DFT results

dolomite-type B₂BaO₆Ti in R3̄, no. 148 by GGA-PBEsol -> lowest optical phonon at the zone centre (negative if imaginary) 83.46 cm⁻¹, mean lattice thermal conductivity at 300 K 2.381 W/(m K), lattice thermal conductivity across the c axis at 300 K 3.132 W/(m K), lattice thermal conductivity along the c axis at 300 K 0.878 W/(m K), mean lattice thermal conductivity at 300 K with a single isotope of each element 2.394 W/(m K)
AsMg₂N₃ in Cmc2₁, no. 36 by r²SCAN -> density 3.828 g/cm³, mean distance to the nearest neighbour 1.877 Å, lattice constant a 9.929 Å, lattice constant b 5.742 Å, lattice constant c 5.039 Å, mean distance from the As site to its 4 nearest neighbours 1.808 Å
half-Heusler TiCoSb in F-43m by PET-OMAD-S (machine-learned potential) -> volume 16 Å³/atom
KLiF2 in R-3m by r²SCAN -> volume 20 Å³/atom
FeNiPt₈ in P2/m, no. 10 by GGA-PBEsol -> volume 14 Å³/atom
LaNiSi2 in R-3m, on the lattice of SrNiSi2 by GGA-PBEsol -> resistivity at 300 K 20 μΩ cm
Br₂Fr₂K₂O in I4/mmm, no. 139 by HSE -> lattice constant a 5.361 Å, lattice constant c 18.44 Å, density 4.387 g/cm³, mean distance to the nearest neighbour 2.968 Å, mean distance from Br to its 9 nearest neighbours 3.730 Å
In4AlP4Sb in Imm2 by HSE (remark: without LO-TO splitting) -> highest zone-center phonon 400 cm-1